Calculations on the etch step *MoO2 + *Cl → MoO2Cl(g) (the Mo is an adatom, and takes Cl from the terrace) on Mo(110) with 3.6 Cl per nm² on its terrace (1.12 nm² cell) with r2SCAN+rVV10 yield an atomic charge of the reacting Cl atom at the transition state from Bader analysis of -0.61 e.
With ωB97X-D3(BJ), we obtain for gaseous HfF4(NCMe) (name: (acetonitrile)tetrafluorohafnium) a zero-point energy of 1.500 eV.
With HSE06, we obtain for V_O + H near the interface of a-Al2O3 on a-InGaZnO4 (0.2 Å into the amorphous InGaZnO4 from interface 1) (remark: one site in one model; the passivant doesn't stay bonded at the defect; its depth differs with its charge) a M_tot (spin) for charge state +3 of 0.00 μ_B, a shortest bond length of the H atom, to O, charge state +3 of 0.965 angstrom and an IAO-based partial atomic charge on H at total charge +3 of 0.37 e.
With PBEsol, we obtain for Ir (space group Fm-3m) (under a constant hydrostatic pressure of 8 GPa, in shear on (111) along [11-2], other stresses relaxed, stress and strain counted from the hydrostatic state) a Cauchy shear stress τ under 1.4% shear deformation of 3.17 GPa, a Cauchy shear stress τ under 3.5% shear deformation of 7.71 GPa, a Cauchy shear stress τ under 7% shear deformation of 14.4 GPa and a Cauchy shear stress τ under 10.5% shear deformation of 19.4 GPa.
With r2SCAN+rVV10, we obtain for the reaction O-H* + O-SiMe2(NMe2)* → (O)2SiMe2* + HNMe2 (later ligand exchange; following O-H* + SiMe2(NMe2)2 → O-SiMe2(NMe2)* + HNMe2; the grafted Si is bonded to one O of the surface) on hydroxylated α-Al2O3(0001), with 15.3 bridging OH per nm² (1.37 nm² cell) (remark: not checked against measurements) a reaction energy ΔE_r to the isolated products of 0.53 eV, an energy of reaction to the adsorbed products (desorption not included) of 0.08 eV and an energy needed to release the adsorbed product into the gas phase of 0.45 eV.
With LAK on r2SCAN geometries, we obtain for an O atom (neighbours Ga at 1.85 Å (which has 4 O), Ga at 1.89 Å (4 O), Ga at 1.89 Å (3 O); 3.06 Å from the defect) at an O vacancy holding one H (charge 0; as H on metal; the missing O was bonded to 3 Ga; nearest metals Ga at 1.6 Å, Ga at 2.1 Å, Ga at 2.1 Å, Zn at 3.4 Å and Ga at 3.5 Å) in amorphous gallium-zinc oxide (2:1 Ga:Zn) (remark: a learned potential made the glass; this form is never the stable one in HSE06) a s-orbital spin population in the atom's PAW sphere of 0.008 electrons and an atomic p spin population (PAW sphere) of 0.045 electrons.
Calculations on Li2ZnGe (space group P6_3/mmc, #194) (r2SCAN structure) with r2SCAN + Boltzmann transport with a constant mean free path (remark: not checked against measurements) yield a [ρ(B) − ρ(0)]/ρ(0) (orbital, B ⊥ J, mean of three axes, Bλ = 100 T nm) of 3.0 %, a [ρ(B) − ρ(0)]/ρ(0) (orbital, B ⊥ J, mean of three axes, Bλ = 1000 T nm) of 63 %, a relative resistivity change from orbital motion in a longitudinal magnetic field, averaged over three axes at Bℓ = 100 T nm of 0.21 % and a relative resistivity change from orbital motion in a longitudinal magnetic field, averaged over three axes at Bℓ = 1000 T nm of 3.5 %.
Calculations on the reaction P=O + NH3 → P(NH2)-OH of one molecule with one P=O bond in P-doped amorphous SiO2 (PSG) with eight Si atoms for every P atom (simulation cell Si32P4O74) (mean over 3 typical bonds) with rev-vdW-DF2 on r2SCAN+rVV10 geometries (remark: barely checked against measurements; the glass is a bond-switching model; probably about 0.2 eV too low, to judge by coupled cluster on molecules; at some sites it includes the molecule's move from another atom, where it may react more easily) yield a reaction barrier measured from the molecule's most stable state beside the bond of 1.69 eV.
With HSE06, we obtain for F on O's site in amorphous InGaZnO4 (cooled at 3 K/ps) (Fermi level at the conduction band minimum, against ½F2 and ½O2) (remark: a learned potential made the glass; not checked against measurements; some sites trap no further electrons) a site-to-site variation (standard deviation) of ΔH_f for the defect with charge +1 of 0.41 eV.
With ωB97M-V//ωB97X-D3(BJ), we obtain for gaseous RuH2(CO)3 (name: tricarbonyldihydridoruthenium) a proportion of Ru 4d character in the vertically ionised molecular orbital of 88 %, a proportion of O 2p character in the vertically ionised molecular orbital of 6 % and an RMS radius of the orbital vacated by vertical ionization of 1.3 angstrom.
With r2SCAN+rVV10, we obtain for the band of the Si-H stretch of SiH bonded to three Si (2 modes per cell) at the reacting site before the step H* + H* → H2(g) (at the two atoms of one dimer (Si-H and Si-H)) on otherwise clean Si(001)-(2×1) surface (2.4 nm² cell) a d_avg of the bonds involved in the stretching mode of 1.491 angstrom and a Cartesian interatomic force constant along the bond of 16.2 eV/Å².
With HSE06 on r2SCAN geometries, we obtain for an O atom (bonded to 3 In; 3.03 Å from the defect) at an O vacancy holding two H (charge 0; as two H on metals; the missing O was bonded to 2 In, 1 Ga and 1 Zn; nearest metals In at 1.8 Å, Ga at 2.1 Å, Zn at 2.4 Å, In at 2.4 Å and In at 3.4 Å) in amorphous In-Ga-Zn oxide (In:Ga:Zn = 2:3:1) (remark: such values missed their lab check; a learned potential made the glass) a C_Q (e²qQ/h) of ¹⁷O of 5.84 MHz.
With PBE0-D3(BJ)//ωB97X-D3(BJ), we obtain for the gas-phase dissociative electron attachment e⁻ + APTES → CH3CH2OSi(O)(OCH2CH3)CH2CH2CH2NH2⁻ + C2H5 (parent molecule: (3-aminopropyl)triethoxysilane) (remark: not checked against measurements) a thermochemical threshold at 0 K of 0.42 eV.
With r2SCAN + T-matrix and Boltzmann transport, we obtain for Ta_C in 3C-carborundum (space group F-43m, #216) (charge +3, Ta relaxed off the site, like an interstitial beside a vacancy, no free-carrier scattering, 1e20 defects/cm³) (remark: this method missed its lab check on dopants that give free carriers; the defect's scattering is probably a little low) a mean defect scattering rate of 2 THz phonons of 5.1 ns⁻¹, a mean defect scattering rate of 3 THz phonons of 120 ns⁻¹, a mean defect scattering rate of 4 THz phonons of 630 ns⁻¹, a mean defect scattering rate of 6 THz phonons of 330 ns⁻¹, a mean defect scattering rate of 8 THz phonons of 230 ns⁻¹ and a mean defect scattering rate of 12 THz phonons of 220 ns⁻¹.
Calculations on the etch step (*O)2SiF2 + HF(g) + H2O(g) → (*O)SiF3 + *OH + H2O(g) (HF breaking the Si-O back bond, with H2O as the proton's relay; once the site has reacted with 1 HF) on amorphous SiO2 slab with an areal density of 4.1 OH per nm² (at a site where one Si atom starts bonded to F at 1.57, F at 1.58, O at 1.59, O at 1.61 Å, 1.45 nm² cell) with transition-state theory on r2SCAN+rVV10 (remark: this method missed its lab check on barriers; one patch of a glass that a learned potential made; one site of one small amorphous model; the products lie above the transition state; the surface is metastable, as it has a lower form) yield a log10 of the surface reaction rate constant in s⁻¹ at 25 °C, from the adsorbed state of 3.2, a log10 of the surface reaction rate constant in s⁻¹ at 250 °C, from the adsorbed state of 6.5 and a log10 of the surface reaction rate constant in s⁻¹ at 600 °C, from the adsorbed state of 8.2.
With rev-vdW-DF2, we obtain for BH overlayer on Co(0001) (0.85 nm² cell) (remark: not checked against measurements) a mean energy of formation per adsorbate from BH3(g) and H2(g) at 1.2 per nm² of -1.26 eV, a mean energy of formation per adsorbate from BH3(g) and H2(g) at 4.7 per nm² of -1.54 eV, a mean energy of formation per adsorbate from BH3(g) and H2(g) at 7.1 per nm² of -1.54 eV, a mean energy of formation per adsorbate from BH3(g) and H2(g) at 11.8 per nm² of -1.49 eV, a mean energy of formation per adsorbate from BH3(g) and H2(g) at 14.1 per nm² of -1.50 eV and a mean energy of formation per adsorbate from BH3(g) and H2(g) at 18.8 per nm² of -1.47 eV.
Calculations on a surface N atom (bonded to 3 Si; 3.7 Å below the adsorbate-free surface's top heavy atom) beside intact adsorbed Mo(NMe2)4 on amorphous Si3N4 with 4.3 NH2 and 4.3 NH per nm² (coverage 0.86 per nm²) with r2SCAN+rVV10 (remark: one small patch, and a learned potential made the glass; the surface is metastable, as it has a lower form; partly dissociated, with a bond stretched by over 18%; a bond of the surface opens) yield a shortest N-Si bond distance of 1.73 angstrom and a max. N-Si bond distance of 1.81 angstrom.
With PBEsol ΔSCF on r2SCAN+rVV10 geometries, we obtain for a surface O atom (bonded to O and 2 Hf; 2.2 Å below the adsorbate-free surface's top heavy atom) beside reacted F2 (split into 2 × F (on Hf)) on a-HfO2 functionalized with OH at 6.7 groups/nm² (coverage 0.84 per nm²) (remark: its lab check passed, but had no case like this; one small patch, and a learned potential made the glass; other products may be lower; less sure, as electrons probably drifted into a level that the hole pulls down) an E_B(O 1s) (adsorbate-free surface E_vac = 0, calibrated to one experimental line) of 537.33 eV and an E_B(O 1s) − E_B(substrate O 1s) of 2.82 eV.
With harmonic transition-state theory on optB88-vdW//rev-vdW-DF2, we obtain for the reaction cyclo[CCCHCHCH]* → CCHCHCHC* on Ru(10-11) (remark: the same calculation in rev-vdW-DF2 missed its lab check on barriers; no saddle, as the path falls straight to the products) a log10(k_1/s⁻¹), forward step, T = 200 °C of 6.9, a log10(k_1/s⁻¹), forward step, T = 300 °C of 8.2, a log10(k_1/s⁻¹), forward step, T = 400 °C of 9.1 and a decadic logarithm of the backward rate coefficient in s⁻¹ at 300 °C of -0.2.
With r2SCAN, we obtain for oxygen vacancy (V_O) in amorphous indium gallium zinc oxide with In:Ga:Zn = 2:1:3 (162-atom sample no. 1) (remark: a learned potential made the glass; not checked against measurements; corrected for the glass's own relaxation) a percolation barrier for migration, referenced to the deepest site, charge +2 of 1.77 eV.
Calculations on Re on free-standing 1L h-BN with a V_B whose 3 under-coordinated rim atoms are replaced by O (where it lands) with r2SCAN+rVV10 yield a Re Bader charge of 0.05 e, a m_Hirshfeld(Re) of 4.91 μ_B, a total magnetization of 5 μ_B and a distance of closest approach between Re and O atoms of 3.04 angstrom.
Calculations on slip by 1/3[11-20] on the (0001) plane in titanium diboride (space group P6/mmm, #191) (between atomic planes 1.61 Å apart) with RPBE on r2SCAN geometries (remark: not checked against measurements) yield an unstable SFE with both in-plane and out-of-plane relaxation of 3052 mJ/m².
With harmonic transition-state theory on r2SCAN+rVV10//rev-vdW-DF2, we obtain for the NiSi(010) surface step SiH2F2(ad) → SiHF2(ad) + H(ad) (Ni/Si-terminated, cell edges b < a < c) (remark: the same calculation in rev-vdW-DF2 missed its lab check on barriers) a log10(k_1/s⁻¹), forward step, T = 200 °C of 11.4, a log10(k_1/s⁻¹), forward step, T = 300 °C of 11.7, a log10(k_1/s⁻¹), forward step, T = 400 °C of 12.0, a log10 of the reverse rate constant in s⁻¹ at 300 °C, per site at unit coverages of 6.4 and a log10 γ at 300 °C, γ = reaction probability per gas-surface collision of 0.0.
With r2SCAN+rVV10, we obtain for H2S precursor or reactant on an unpassivated monoclinic ZrO2(001) surface (coverage 0.93 per nm², intact) (remark: the surface is metastable, as it has a lower form; at best metastable, as a reacted form is lower in r2SCAN+rVV10) a deformation energy of the substrate of 0.14 eV, an E(adsorbate in adsorbed geometry) − E(relaxed free adsorbate) of 0.02 eV, an adsorbate-surface interaction energy E_int at the adsorbed geometry of -1.15 eV, a ΔE_c,nl on adsorption (nonlocal dispersion term) of -0.19 eV, a zero-point energy change upon adsorption (ΔZPE) of 0.08 eV and a top harmonic vibrational wavenumber of the adsorbate of 2601 cm-1.
With rev-vdW-DF2, we obtain for N(CH3)2/t-MoSi2(112), Si-terminated surface (1.24 nm² cell) (remark: not checked against measurements; the surface itself rearranges) a ΔE_f per adsorbate at θ = 5.6 nm⁻² (ref. CH4(g), NH3(g), H2(g)) of 1.15 eV and a ΔE_f per adsorbate at θ = 6.5 nm⁻² (ref. CH4(g), NH3(g), H2(g)) of 1.41 eV.
Calculations on a short-circuited Pt(001)/PbTiO3(001)/Pt(001) capacitor with a tetragonal P4mm film (17 cation planes thick, ending in TiO2, fcc Pt strained to fit the film, abrupt single-domain model, with Nb in place of all the outermost cations at its top interface, polarized toward the top interface, planes counted from the interface that the polarization points away from) with r2SCAN+rVV10 (remark: not checked against measurements) yield an out-of-plane component of the cation–anion relative polar displacement for cation layer 7 of 0.33 angstrom, an out-of-plane component of the cation–anion relative polar displacement for cation layer 8 of 0.46 angstrom, an out-of-plane component of the cation–anion relative polar displacement for cation layer 9 of 0.34 angstrom, an out-of-plane component of the cation–anion relative polar displacement for cation layer 10 of 0.46 angstrom, an out-of-plane component of the cation–anion relative polar displacement for cation layer 11 of 0.33 angstrom and an out-of-plane component of the cation–anion relative polar displacement for cation layer 12 of 0.46 angstrom.
With RPBE ΔSCF on r2SCAN+rVV10 geometries, we obtain for a C atom (bonded to O and Ni, and to Ni of the surface; one of 2 alike) of intact adsorbed Ni(CO)4 on bare NiAl(110) (coverage 1.08 per nm²) (remark: its lab check passed, but had no case like this; partly dissociated, with a bond stretched by over 18%; at best metastable, as a reacted form is lower) a C 1s BE (vs. E_F, one-point calibration to experiment) of 285.95 eV.
Calculations on the gas-phase dissociative electron attachment e⁻ + SnH3Et → SnH2Et⁻ + H with ωB97M-V//ωB97X-D3(BJ) (remark: not checked against measurements) yield a thermochemical threshold at 0 K of 1.47 eV.
Calculations on Nb_Si in zircon-type ZrSiO4 with G₀W₀@r2SCAN + r2SCAN relaxation energies (remark: less sure for a partly filled d or f shell; the host's gap may be too narrow; not converged with the cell's size; not checked against measurements) yield a (+1/0) level relative to the valence band maximum of 5.22 eV.
Calculations on an O vacancy with 2 N in place of 2 O beside it near the interface of amorphous SiO2 on amorphous InGaZnO4 (model 2) (2.3 Å into the amorphous InGaZnO4 from interface 1) with HSE06 (remark: one site in one model; the defect moves or rebonds away from this site) yield a M_tot (spin) for charge state 0 of 0.00 μ_B.
Calculations on Si2Cl6* → SiCl2SiCl3* + Cl* on the Si-terminated Mo3Si(110) surface with optB88-vdW//rev-vdW-DF2 (remark: the same calculation in rev-vdW-DF2 missed its lab check; DFT didn't follow the whole path) yield a transition-state energy relative to the adsorbed reactant of 0.05 eV and an E_TS relative to the gas-phase reactant of -0.69 eV.
Calculations on the third intermediate in the aqueous cleavage of the Si-N bond of Si(NH2)2F-NHSiH3 (a cluster model of silicon nitride) by HF with HCl (3 further explicit waters, etchant at 1 mol/L, its parts already together, associative path; at this point: adduct) with B3LYP-D4/C-PCM yield a length of the Si–N bond to the leaving group of 1.948 angstrom, a new Si–O bond length of 1.856 angstrom and an angle between the newly bound group and the leaving group at the reaction center of 88 °.